At the PBEsol level, TlInSeBr6 (I-4) (remark: doubtful: the cell and its end members may not have kept one structure) shows an energy of mixing from Tl2SeBr6 and In2SeBr6 in the I4/m structure of 0.100 meV/atom.